Computed values

Q: What does optB88-vdW//r2SCAN+rVV10 give for the reaction C6H6N* + H* → aniline at a full inhibitor layer of aniline (bound by aniline + OH* → C6H6N* + H2O; 3.3 per nm²) on hydroxylated hexagonal La2O3(0001), with 10.0 OH per nm² (1.20 nm² cell) (remark: r2SCAN+rVV10 missed its lab check on layers' densities and losses; other bonds change too; the slab has a lower form; the surface has many forms, and lower ones may exist)?
A: The reaction energy (to the separated products) is 1.45 eV and the desorption energy of the gaseous product is 1.10 eV.

Q: What does transition-state theory on rev-vdW-DF2//r2SCAN+rVV10 give for the reaction Ru(tmm)(CO)3 → Ru(tmm)(CO)2* + CO* (Ru(tmm)(CO)3 = tricarbonyl(trimethylenemethane)ruthenium) at a full inhibitor layer of phenol (bound by phenol → C6H5O* + ½ H2; 2.5 per nm²), less one molecule per cell, on pristine Ru(0001) (1.57 nm² slab cell, gas phase at 10 Pa) (remark: not checked against measurements; the product can fall back, so it assumes a further step that takes 1 s; with estimated vibrations)?
A: The log10 of the net rate per site in s⁻¹, ignoring competing reactions (150 °C) is -2.1, the log10 of the net rate per site in s⁻¹, ignoring competing reactions (250 °C) is -1.7 and the log10 of the net rate per site in s⁻¹, ignoring competing reactions (350 °C) is -1.4.

Q: What does transition-state theory on r2SCAN+rVV10 give for MoO2Cl2 adsorbed on a full inhibitor layer of CF3C2H4SH (bound by CF3C2H4SH → C3H4SF3* + ½ H2; 5.9 per nm²) on pristine Mo(110) (1.54 nm² slab cell, gas phase at 10 Pa) (remark: not checked against measurements; it binds more strongly between the inhibitors; with estimated vibrations)?
A: The log10 of the equilibrium fractional coverage by the intact molecule, ignoring reactions (400 °C) is -10.9.

Q: What does transition-state theory on optB88-vdW//r2SCAN+rVV10 give for tricarbonyl(trimethylenemethane)ruthenium adsorbed on a full inhibitor layer of p-toluidine (bound by toluidine → C7H8N* + ½ H2; 4.0 per nm²), less one molecule per cell, on pristine Cu(111) (1.48 nm² surface unit cell) (remark: not checked against measurements; with estimated vibrations)?
A: The Arrhenius activation energy of molecular desorption (250 °C) is 0.68 eV, the log10 of the rate constant of molecular desorption in s⁻¹ (150 °C) is 9.5, the log10 of the rate constant of molecular desorption in s⁻¹ (250 °C) is 11.1 and the log10 of the rate constant of molecular desorption in s⁻¹ (350 °C) is 12.1.

Q: What does optB88-vdW//r2SCAN+rVV10 give for the reaction OMe* + RuO4 → RuO4(OMe)* (bound by one of its O in the place of that OMe) on α-cristobalite SiO₂(101) slab terminated with OCH₃ at 4.9 groups/nm² (1.63 nm² surface unit cell) (remark: not checked against measurements)?
A: The reaction energy (from the separated reactants to the adsorbed products) is 0.53 eV.

Q: What does r2SCAN+rVV10 give for the reaction Si-H* + MoOCl4 → Si-Cl* + MoHOCl3 on Si(110), with one H on each top Si atom (1.25 nm² cell) (remark: this method missed its lab check on barriers; the path was followed in a higher electronic state)?
A: The transition-state energy (relative to the separated reactants) is 0.77 eV.

Q: What does transition-state theory on rev-vdW-DF2//r2SCAN+rVV10 give for the reaction HfI4 → HfI3* + I* at a full inhibitor layer of (dimethylamino)trimethylsilane (bound by SiMe3(NMe2) → SiC5H14N* + ½ H2; 2.0 per nm²) on pristine W(110) (1.48 nm² slab cell, gas phase at 10 Pa) (remark: not checked against measurements; from a constrained structure, not a true saddle; the inhibitors move aside, over an unknown barrier; the rate leaves out the wait in a deeper state, so may be far too fast; the top may be a constrained point on the way into the layer; with estimated vibrations)?
A: The log10 of the rate constant of the reaction from the adsorbed state in s⁻¹ (250 °C) is 10.9.

Q: What does transition-state theory on optB88-vdW//r2SCAN+rVV10 give for tetrakis(dimethylamido)hafnium adsorbed on TiN(111), with a full layer of F in the places of the next N (0.93 nm² cell, gas at 10 Pa) (remark: not checked against measurements)?
A: The log10 of the equilibrium fractional coverage by the intact molecule, ignoring reactions (250 °C) is -7.8.

Q: What does optB88-vdW//r2SCAN+rVV10 give for the reaction F* + Hf(MeCp)2Me(OMe) → OMe* + Hf(MeCp)2MeF (Hf(MeCp)2Me(OMe) = methoxo(methyl)bis(methylcyclopentadienyl)hafnium) on a-Si₃N₄ (F: 4.3 nm⁻², NH: 4.3 nm⁻²) (1.16 nm² surface unit cell) (remark: not checked against measurements; its edge-sharing tetrahedra may be unusually reactive; one patch of a glass that a learned potential made; the slab has a lower form)?
A: The reaction energy (from the separated reactants to the adsorbed products) is -1.37 eV, the reaction energy (from the separated reactants to the separated products) is -0.29 eV and the desorption energy of the gaseous product is 1.08 eV.

Task: estimate the r2SCAN+rVV10 result for the reaction MoCl5 → MoCl4* + Cl* at a full inhibitor layer of FC6H4NH2 (bound by FC6H4NH2 + OH* → C6H5NF* + H2O; 3.6 per nm²) on amorphous Al₂O₃ surface bearing 7.2 OH groups per nm² (1.11 nm² surface unit cell) (remark: an unconfirmed saddle; one patch of a glass that a learned potential made; the slab has a lower form).
Answer: reacting Mo-O distance at the transition state 2.14 Å, reacting Cl-Al distance at the transition state 2.83 Å, reacting Mo-Cl distance at the transition state 2.54 Å and reacting O-Al distance at the transition state 1.85 Å

Q: What does r2SCAN+rVV10 give for the reaction [C4H9O3P]H* + HfCl4 → [C4H9O3P]HfCl3* + HCl at a full inhibitor layer of butylphosphonic acid (bound by BuPO3H2 → PC4H10O3* + H*; 2.8 per nm²) on model of the native oxide film on cobalt, wurtzite CoO(0001) with bridging OH at a surface density of 5.7 nm⁻² (1.40 nm² surface unit cell)?
A: The Bader charge of the reacting H atom at the transition state is 0.51 e, the Bader charge of the reacting Hf atom at the transition state is 2.59 e and the Bader charge of the reacting Cl atom at the transition state is -0.60 e.

Q: What does transition-state theory on r2SCAN+rVV10 give for the reaction C4H12NSi* + H2 → C4H13NSi + H* at a full inhibitor layer of bis(dimethylamino)dimethylsilane (bound by SiMe2(NMe2)2 + H* → SiC4H12N* + C2H7N; 1.9 per nm²) on disordered RuO2 layer on Ru(0001), with 3.8 OH per nm² (a model of ruthenium's native oxide) (1.57 nm² cell, gas at 10 Pa) (remark: this method missed its lab check on layers' densities and losses; one patch of a glass that a learned potential made; the loss may only thin the layer; the reference surface relaxed to a lower form; with estimated vibrations)?
A: The log10 of the net rate per site in s⁻¹, ignoring competing reactions (150 °C) is -21.2, the log10 of the net rate per site in s⁻¹, ignoring competing reactions (250 °C) is -15.5, the log10 of the net rate per site in s⁻¹, ignoring competing reactions (350 °C) is -12.1 and the log10 of the net rate per site in s⁻¹, ignoring competing reactions (450 °C) is -9.8.

Q: What does rev-vdW-DF2//r2SCAN+rVV10 give for the reaction Mo(NtBu)2(NMe2)2 → Mo(NtBu)(NMe2)2* + NtBu* (Mo(NtBu)2(NMe2)2 = bis(tert-butylimido)bis(dimethylamido)molybdenum) on pristine Co(0001) (1.47 nm² surface unit cell) (remark: r2SCAN+rVV10 missed its lab check on barriers; a higher saddle may lie on the way)?
A: The activation barrier (from the adsorbed state) is 0.11 eV and the transition-state energy (relative to the separated reactants) is -2.08 eV.

Task: estimate the transition-state theory on r2SCAN+rVV10 (no better than guessing on published processes) result for the initial uptake of methoxo(methyl)bis(methylcyclopentadienyl)hafnium with no inhibitor on Si(100)-(2×1), with one NH2 and one H on each dimer, and every NH2 on the same side of the row versus amorphous SiO2 with 4.1 OH per nm² (precursor at 10 Pa) (remark: this method missed its lab check on sticking probabilities; first steps on ideal surfaces, not a film's selectivity; one patch of a glass that a learned potential made; the reference surface relaxed to a lower form; the slab has a lower form; this approach missed its lab check on selectivity).
Answer: log10 of the uptake rate on nitrided Si over that on SiO2 (150 °C) -11.4, log10 of the uptake rate on nitrided Si over that on SiO2 (250 °C) -10.0 and log10 of the uptake rate on nitrided Si over that on SiO2 (350 °C) -8.5

Task: estimate the transition-state theory on ωB97M-V//r2SCAN+rVV10 (no better than guessing on published processes) result for the initial uptake of tricarbonyl(trimethylenemethane)ruthenium with no inhibitor on Si0.5Ge0.5(100), with OH on each dimer's Si and H on its Ge, on alternate sides of the row versus amorphous SiO2 with 4.1 OH per nm² (10 Pa precursor partial pressure) (remark: r2SCAN+rVV10 missed its lab check on sticking probabilities; first steps on ideal surfaces, not a film's selectivity; one patch of a glass that a learned potential made; the limits are for a further step that takes 1 s or no time; the reference surface relaxed to a lower form; the slab has a lower form; this approach missed its lab check on selectivity; uptake on hydroxylated SiGe is rough).
Answer: lower limit of log10 of the uptake rate on hydroxylated SiGe over that on SiO2 (350 °C) -6.4 and upper limit of log10 of the uptake rate on hydroxylated SiGe over that on SiO2 (350 °C) -1.4

Q: What does transition-state theory on rev-vdW-DF2//r2SCAN+rVV10 give for the reaction Hf(NMe2)4 → C8H23HfN4* + H* (by C-H scission; Hf(NMe2)4 = tetrakis(dimethylamido)hafnium) at a full inhibitor layer of 3-hexyne (bound by hexyne → C6H9* + H*; 2.6 per nm²), less one molecule per cell, on clean (001) surface of C54-type TiSi₂ (1.57 nm² slab cell, gas phase at 10 Pa) (remark: not checked against measurements; from a constrained structure, not a true saddle; the slab has a lower form; with estimated vibrations)?
A: The log10 of the reverse rate constant in s⁻¹ (250 °C) is 3.7 and the log10 of the reaction probability per collision (250 °C) is -6.3.

Task: estimate the transition-state theory on r2SCAN+rVV10 result for the reaction [C6H5N]H* + Ru(EtCp)2 → [C6H5N]Ru(EtCp)* + EtCpH (Ru(EtCp)2 = bis(ethylcyclopentadienyl)ruthenium) at a full inhibitor layer of aniline (bound by aniline + OH* → C6H6N* + H2O; 4.6 per nm²) on hydroxylated monoclinic HfO₂(-111) surface with 2.3 terminal and 2.3 bridging OH groups per nm² (1.31 nm² slab cell, gas phase at 10 Pa) (remark: not checked against measurements; from a constrained structure, not a true saddle; with estimated vibrations).
Answer: Arrhenius activation energy of the reaction from the adsorbed state (250 °C) 10.41 eV, log10 of the prefactor of the reaction from the adsorbed state in s⁻¹ (250 °C) 13.2, log10 of the rate constant of the reaction from the adsorbed state in s⁻¹ (250 °C) -87.1 and log10 of the reaction probability per collision (250 °C) -100.4

Q: What does transition-state theory on optB88-vdW//r2SCAN+rVV10 give for the reaction C4H12NSi* → CH3* + C3H9NSi* at a full inhibitor layer of (dimethylamino)trimethylsilane (bound by SiMe3(NMe2) → SiC4H12N* + CH3*; 1.1 per nm²) on W-terminated WC(0001), bare (0.88 nm² surface unit cell) (remark: r2SCAN+rVV10 missed its lab check on layers' densities and losses; the products may lie far above their lowest places; with estimated vibrations)?
A: The log10 of the reverse rate constant in s⁻¹ (250 °C) is 4.1.

Q: What does r2SCAN+rVV10 give for the reaction Ru(EtCp)* + H2 → RuH(EtCp)* + H* (with that H on an atom that held the fragment) on amorphous WO3 with 4.1 OH per nm² (a model of tungsten's native oxide), carrying the product of O-H* + Ru(EtCp)(NC4H4) → O-Ru(EtCp)* + pyrrole (1.46 nm² cell) (remark: one patch of a glass that a learned potential made; the reference surface relaxed to a lower form)?
A: The Bader charge of the reacting O atom at the transition state is -1.12 e and the Bader charge of the reacting Ru atom at the transition state is 0.83 e.

Q: What does r2SCAN+rVV10 give for Si2H6 adsorbed on Ge(100)-p(2×2) (bare surface, buckled dimers) (1.28 nm² surface unit cell)?
A: The molecular adsorption energy (negative if bound) is -0.55 eV.

Q: What does r2SCAN+rVV10 give for H2 adsorbed on amorphous TiO₂ with 4.1 OH per nm², carrying the product of O-H* + MoOCl₄ → O-MoOCl₃* + HCl (1.46 nm² surface unit cell) (remark: one patch of a glass that a learned potential made)?
A: The change in the cell's dipole moment on adsorption (positive if its positive end points outward) is 0.02 e Å, the zero-point correction to the adsorption energy is 0.05 eV and the harmonic entropy of adsorption (250 °C, 1 bar) is -66 J/(mol K).

Task: estimate the rev-vdW-DF2//r2SCAN+rVV10 result for the reaction [C4H9S]* + Ru(tmm)(CO)3 → [C4H9S]Ru(tmm)(CO)2* + CO (Ru(tmm)(CO)3 = tricarbonyl(trimethylenemethane)ruthenium) at a full inhibitor layer of butanethiol (bound by BuSH + OH* → C4H9S* + H2O; 4.1 per nm²), less one molecule per cell, on OH-terminated a-MoO₃ (4.1 OH/nm²) as a model for molybdenum native oxide (1.46 nm² surface unit cell) (remark: not checked against measurements; one patch of a glass that a learned potential made).
Answer: reaction energy (from the separated reactants to the adsorbed products) 0.69 eV and reaction energy (from the separated reactants to the separated products) 0.52 eV

Task: estimate the transition-state theory on r2SCAN+rVV10 result for the reaction Ru(EtCp)2 → C14H17Ru* + H* (by C-H scission; Ru(EtCp)2 = bis(ethylcyclopentadienyl)ruthenium) at a full inhibitor layer of butanethiol (bound by BuSH → C4H9S* + ½ H2; 6.5 per nm²) on bare NiAl(110) (0.92 nm² cell, gas at 10 Pa) (remark: not checked against measurements; a surface atom is drawn up, over an unknown barrier; an inhibitor lifts off the surface, over an unknown barrier; from a constrained structure, not a true saddle; includes a rearrangement of the surface; its electronic state is in doubt; with estimated vibrations).
Answer: log10 of the reaction probability per collision (250 °C) -31.5

Q: What does r2SCAN+rVV10 give for the reaction Ru(tmm)(CO)3 → Ru(tmm)(CO)2* + CO* (Ru(tmm)(CO)3 = tricarbonyl(trimethylenemethane)ruthenium) at a full inhibitor layer of 3-hexyne (bound by hexyne → C6H9* + ½ H2; 3.0 per nm²) on pristine Pt(111) (1.67 nm² surface unit cell) (remark: a surface atom is drawn up, over an unknown barrier; an unconfirmed saddle; the inhibitors move aside, over an unknown barrier)?
A: The Bader charge of the reacting Ru atom at the transition state is 0.77 e and the Bader charge of the reacting C atom at the transition state is 1.04 e.